First-principles data

Crystal	Case	Functional	Remark	Result
ζ-niobium pentoxide	Co incorporated on the Nb sublattice (CoNb)	r2SCAN	this charge state isn't settled	Bader charge of the Co atom in charge state +5 1.75 e; Bader charge of the Co atom in charge state +3 1.68 e; Bader charge of the Co atom in charge state -1 1.71 e; Bader charge of the Co atom in charge state -2 1.60 e
zircon (ZrSiO₄)	interstitial Co (Coᵢ)	r2SCAN	this charge state isn't settled	Bader charge of the Co atom in charge state +2 1.30 e